Calculated properties

compound, symmetry, case, method, remark, isotropic hyperfine coupling constant of ⁶⁷Zn [MHz], ⁶⁷Zn anisotropic hyperfine constant b (A∥ = a + 2b) [MHz]
ZnO (zinc oxide), -, "complex of O-site N and O-site F, charge +1, spin 1/2, about Cs symmetry, nucleus: Zn with 1 N at 1.91 Å and 2 O at 1.92 Å, 1.91 Å from the atom with the most spin", r²SCAN on HSE06 geometries, the isotropic part lacks core polarization, -32.3, -3.53
InGaZnO₄ (IGZO), P2/m, "complex of interstitial H and a Zn vacancy, Ga and Zn ordered in rows, charge 0, spin 1/2, about C1 symmetry, nucleus: Zn with 4 O at 1.97 to 2.00 Å, 2.0 Å from the atom with the most spin", PBEsol on HSE06 geometries, this charge is never the stable one; the isotropic part lacks core polarization, -16.6, -2.53